First-principles data

Task: estimate the vdW-DF2 result for Mg₆S₅Se (space group C2/m, #12).
Answer: bulk modulus B 66 GPa

Task: estimate the PET-OMat-S (machine-learned potential) result for ZrNbPt₁₂Sb₂ (space group I4/mmm, #139).
Answer: bulk modulus B 185 GPa